{"formula": "Rb2NaTlF6", "sg": "Fm-3m, No. 225", "xc": "HSE06", "theoretical maximum bandgap in the neighbourhood of the Fermi energy [eV]": 5.702, "theoretical HOMO-LUMO gap [eV]": 5.702}
{"formula": "ordered W0.5Mo0.5STe", "sg": "P2/m, No. 10", "case": "nanosheet, 3L", "xc": "r2SCAN+D3(BJ)-ATM", "remark": "doubtful", "ionization potential [eV]": 3.83}
{"formula": "Ta3Ga2N", "sg": "P4132, No. 213", "xc": "HSE06", "remark": "doubtful: it includes the strain energy of another functional's geometry", "E_form [eV per atom]": -0.63}
{"formula": "Pb4SnS3Se2", "sg": "Cm", "case": "Bi substituting for Se (next to 6 Pb), 1 in 6", "xc": "LDA", "remark": "doubtful: it includes the strain energy of another functional's geometry", "substitutional energy [eV]": 2.09}
{"formula": "Tl7InTe4", "sg": "P3m1, No. 156", "xc": "mBEEF", "remark": "doubtful: it includes the strain energy of another functional's geometry", "alloy formation enthalpy from the P-3m1 parent compounds In2Te and Tl2Te [meV/atom]": 3.162}
{"formula": "PdHg", "sg": "P213", "case": "(001) surface, 13.0 Å film", "xc": "MS-PBEl", "work function φ [eV]": 4.42}
{"formula": "(110) Ti3IrRh2 surface", "sg": "P4/mmm, No. 123", "case": "8.2 Å thick layer", "xc": "PBEsol", "density of electronic states g(E) within roughly 0.2 eV on either side of the Fermi level [states/eV per atom]": 0.796}
{"formula": "In2Al2AsSb3", "sg": "P-4m2", "case": "neutral As-on-Sb antisite (next to 4 In), 32-atom cell", "xc": "r2SCAN", "mean outward displacement of first-shell atoms from the defect site [Å]": -0.129, "max. displacement of host atoms [Å]": 0.130}
{"formula": "Pt2PdAl", "sg": "P4/mbm, No. 127", "case": "Zn dopant on an Al site, 1 in every 8 substituted", "xc": "rev-vdW-DF2", "remark": "doubtful: it includes the strain energy of another functional's geometry", "substitutional energy [eV]": 1.35}
{"formula": "(10-10) Ca2H3Br surface", "sg": "P-3m1, No. 164", "case": "10.0 Å thick layer", "xc": "r2SCAN", "ionization potential [eV]": 3.42}
{"formula": "(010) CsSnFBr2 surface", "sg": "P21/m, No. 11", "case": "10.9 Å thick layer", "xc": "PBEsol", "surface energy σ [J m⁻²]": 0.21}
{"formula": "Ta2Ru3Co3", "sg": "P4mm, No. 99", "case": "neutral Ru antisite on the Co site (next to 4 Co, 4 Ru and 4 Ta), 32-atom supercell", "xc": "r2SCAN", "mean outward displacement of first-shell atoms from the defect site [Å]": 0.035, "max. displacement of host atoms [Å]": 0.046}